DFT results

[ReO4]⁻ dissolved in water, T-4 geometry, singlet spin state / B3LYP-D4/C-PCM with no outer waters / r(Re-oxo) 1.738 angstrom